Pd1 Rh1 Sn1 Y1 (space group F4̄3m) by r2SCAN meta-GGA -> occupation n_4d per Y atom 2.1, mean energy of the filled yttrium 4d states measured from the Fermi level -2.94 eV, occupation n_4d per Rh atom 8.5, mean energy of the filled rhodium 4d states measured from the Fermi level -2.24 eV, occupation n_4d per Pd atom 9.3, mean energy of the filled palladium 4d states measured from the Fermi level -3.43 eV
TiNiB4 (space group P6/mmm) by r2SCAN meta-GGA -> ρλ product along the least favorable axis 59.8 ×10⁻¹⁶ Ω m²
Tl2Pb2TeO6 (space group C2/m) by r2SCAN meta-GGA -> hole mass along the b-axis 0.59 m0, effective hole mass along a direction tilted 4° from the normal to the b–c plane 1.2 m0, hole eff. mass (4° from c) 9.9 m0
Ag4SbS5 (space group I4/m) by r2SCAN meta-GGA -> PDOS(E_F) of silver 4d orbitals per eV per atom of Ag 0.23, PDOS(E_F) of antimony 5s orbitals per eV per atom of Sb 0.28, PDOS(E_F) of antimony 5p orbitals per eV per atom of Sb 0.11, PDOS(E_F) of sulfur 3p orbitals per eV per atom of S 0.60
Sc6Ni2Rh (space group Immm) by r2SCAN meta-GGA -> reflectance at a wavelength of 450 nm 49 %, reflectance at a wavelength of 550 nm 56 %, reflectance at a wavelength of 633 nm 57 %, reflectance at a wavelength of 650 nm 56 %
La₂(HPO₃)₃·2H₂O (space group P1̄) by r2SCAN meta-GGA -> occupation n_5d per La atom 1.1, occupied La 5d band centre relative to the VBM -3.05 eV, occupation n_4f per La atom 0.2, occupied La 4f band centre relative to the VBM -1.98 eV, occupation n_1s per H atom 0.7, occupied H 1s band centre relative to the VBM -4.61 eV
double perovskite Sr₂HoRuO₆ by HSE06 hybrid DFT (remark: 4f levels left out) -> computed VBM–CBM gap 2.4 eV
O8 P2 W1 (space group Pnma) by r2SCAN meta-GGA -> atomic volume 14 Å³ per atom
In2 Sr3 Zn2 (space group C2/m) by r2SCAN meta-GGA -> PDOS(E_F) of strontium 4d orbitals per eV per atom of Sr 0.57, PDOS(E_F) of zinc 3d orbitals per eV per atom of Zn 0.006, PDOS(E_F) of indium 5s orbitals per eV per atom of In 0.023, PDOS(E_F) of indium 5p orbitals per eV per atom of In 0.80
Fe1 Mn1 Zr6 (space group Amm2) by r2SCAN meta-GGA -> net magnetization 0.4 μB per atom
Al2 Am1 O8 Si2 (space group P3̄c1) by r²SCAN shifted to the HSE06 gap -> computed absorption onset relative to the band gap 1.74 eV, direct absorption onset at α = 10 μm⁻¹ 4.22 eV, α_dir(589 nm) 0.066 per μm, ideal solar cell efficiency for a 0.5 μm thick absorber with direct absorption only 2.4 %
Sr2CaAg3Bi4 (space group P-4m2) by r²SCAN+rVV10 -> reflectance at a wavelength of 450 nm 46 %, reflectance at a wavelength of 550 nm 45 %, reflectance at a wavelength of 633 nm 40 %, reflectance at a wavelength of 650 nm 39 %
HfRh2Au (space group P4/mmm) by r2SCAN meta-GGA -> avg. Im ε_inter for λ from 800 to 2500 nm 21
ordered Hf₀.₈Zr₀.₂ (space group R3̄m) by r2SCAN meta-GGA -> stiffness matrix element C11 177 GPa, stiffness matrix element C12 69.1 GPa, stiffness matrix element C13 57.0 GPa, stiffness matrix element C33 186 GPa, stiffness matrix element C44 37.0 GPa, stiffness matrix element C14 -17.8 GPa
Al4 Pt1 Y1 (space group Cmcm) by r2SCAN meta-GGA -> shortest Pt–Al bond length 2.43 angstrom, minimum Al–Al interatomic distance 2.68 angstrom, shortest Y–Al bond length 2.93 angstrom
SrPd (space group Pnma) by r2SCAN meta-GGA -> PDOS(E_F) of strontium 4d orbitals per eV per atom of Sr 0.15, PDOS(E_F) of palladium 4d orbitals per eV per atom of Pd 0.065